DFT results

* Sb-site-doped AlSb (F-43m) with 5.4×10²⁰ Te atoms per cm³ (3.12% of that sublattice), neutral dopants in a periodic supercell, lattice constants fixed at the undoped r2SCAN+rVV10 values, without SOC: r²SCAN (remark: not checked against measurements; the sampled k-points may miss some valleys) Fermi level position above the CBM 0.181 eV
* atomic F adsorbed on Al-terminated D023-ZrAl3(110): detailed balance with unit sticking on rev-vdW-DF2 (remark: this method missed its lab check on binding energies) log10(k_d/s⁻¹) for desorption at 200 °C -46.5, log10(k_d/s⁻¹) for desorption at 300 °C -35.8, log10(k_d/s⁻¹) for desorption at 400 °C -28.3